Computed values

Formula  Space group  Functional  net magnetic moment μ [μB per atom]
PtSr2Sb2  Cmc2_1  r2SCAN meta-GGA  0.00
CoYBa2O5  P2_1/c  r2SCAN+U  0.00
Hf2ZnS4  Fd-3m  r2SCAN meta-GGA  0.00
Zr3N4  Cmcm  r2SCAN meta-GGA  0.00
Ge2OsTe2  P2_1/c  r2SCAN+rVV10  0.00
SnNi4MnMgGe  F-43m  r2SCAN meta-GGA  0.55
BaPbSi2O6  Cmcm  r2SCAN meta-GGA  0.00
BiSnIn  P6_3/mmc  r2SCAN+rVV10  0.00
AlCuGeSiAs4  Pc  HSE06 hybrid DFT  0.00
RhCoFe2  P4/mmm  r2SCAN meta-GGA  2.30
Be2CuBS4  I-4  r2SCAN+rVV10  0.00
BiGeTe3  Cmc2_1  r2SCAN+rVV10  0.00